First-principles data

At the HSE06 level, CsNaBr2 in P4/nmm, tetragonal ((001) biaxial strain, ε = +1.5%) shows an a-axis length of 5.539 Å, a lattice parameter c of 10.56 Å, a mass density of 3.237 g/cc, an average distance from each atom to its closest neighbor of 3.016 Å, a shortest Na nearest-neighbour distance of 2.794 Å and a longest Na bond length in the first coordination shell of 2.911 Å. According to PET-OMat-S (machine-learned potential), FePtPd14 in Amm2, orthorhombic has an enthalpy of formation of -0.03 eV/atom. According to r2SCAN, TiPt6Sn in P4/mmm, tetragonal has a theoretical bandgap of 0.00 eV. According to PBEsol, SrMnBi2 in I-4m2, tetragonal (at 1.5 GPa) has a theoretical bandgap of 0.00 eV. According to r2SCAN, ScZnGaO4 in R3m, rhombohedral ((0001) biaxial strain, ε = -1.2%) has an a-axis length of 3.242 Å, a lattice parameter c of 25.84 Å, a mass density of 5.169 g/cc, an average distance from each atom to its closest neighbor of 1.963 Å, a shortest Sc nearest-neighbour distance of 2.128 Å and a longest Sc bond length in the first coordination shell of 2.139 Å. According to PBEsol, Co4Pt3 in I4/mmm, tetragonal has an average volume per atom of 12.6 Å³ per atom. At the PBEsol level, Nb2MoO8 in C2/m, monoclinic shows a DOS within ~0.4 eV of EF of 0.175 states/eV per atom. At the HSE06 level, RhSi2 in Fm-3m, cubic shows a theoretical bandgap of 0.00 eV.